Simulation summary

Crystal, Symmetry, Case, Functional, Remark, Formation enthalpy [eV]
In4GaAl3N8, Cm, "neutral Al vacancy (site 2 of 3), 32-atom cell, from the pure elements", SCAN+rVV10, doubtful: it includes the strain energy of another functional's geometry, 9.11
ordered In0.75Ga0.25Te0.25Se0.75, No. 31, "neutral selenium-on-gallium antisite defect, 32-atom cell, from the pure elements", rVV10, -, 1.81
ZrTiN, C2/m, "neutral Zr vacancy, 36-atom cell, from the pure elements", PET-MAD-S 1.6 (machine-learned potential), -, 3.53
Ta4Al2CN, No. 164, "neutral oxygen at an interstitial site, 32-atom cell, from the pure elements", r2SCAN meta-GGA, -, -2.34
RhCu2Zn5, No. 12, "neutral zinc monovacancy (next to 4 Rh and 8 Zn), 32-atom cell, from the pure elements", MACE-MPA-0 (machine-learned potential), -, 0.88
CoAl11, P-3m1, "neutral Al vacancy (site 4 of 6), 48-atom cell, Co-rich", HSE06 hybrid DFT, doubtful: it includes the strain energy of another functional's geometry, 0.51
Y6NiIn2, No. 189, "neutral yttrium monovacancy (14-fold site), 27-atom cell, from the pure elements", r2SCAN+SOC, doubtful: it includes the strain energy of another functional's geometry, 2.09
TaW3S3Se5, No. 8, "neutral selenium monovacancy (site 1 of 5), 24-atom cell, from the pure elements", HSE06 hybrid DFT, doubtful: it includes the strain energy of another functional's geometry, 3.37
Mg7Sc, No. 139, "neutral scandium-on-magnesium antisite defect (next to 10 Mg and 2 Sc), 72-atom cell, Mg-rich", r2SCAN+rVV10, -, 0.38
Ni7Sn, No. 225, "neutral nitrogen at an interstitial site, 32-atom cell, Sn-rich", DFT (PBEsol), -, -0.21
Ca2HfPt4Ga3, P-4m2, "neutral Pt vacancy (site 1 of 3), 30-atom cell, from the pure elements", r2SCAN meta-GGA, -, 2.08
Ca2MgRuO6, No. 12, "neutral magnesium-on-ruthenium antisite defect, 40-atom cell, from the pure elements", HSE06 hybrid DFT, doubtful: it includes the strain energy of another functional's geometry, 3.84
ordered In0.125Ga0.875P0.25As0.75, No. 35, "neutral indium-on-gallium antisite defect (site 1 of 5), 32-atom cell, from the pure elements", DFT (PBEsol), -, 0.34
Hf2ZrAl, P4/mmm, "neutral Al-on-Zr antisite, 32-atom cell, from the pure elements", r2SCAN meta-GGA, -, -0.26
Ti2MnRh2CuGa2, No. 115, "neutral copper monovacancy, 32-atom cell, from the pure elements", HSE06 hybrid DFT, doubtful: it includes the strain energy of another functional's geometry, 0.52
NaSeAsS, No. 9, "neutral oxygen at an interstitial site, 32-atom cell, from the pure elements", r2SCAN+D3(BJ)-ATM, doubtful: it includes the strain energy of another functional's geometry, -0.76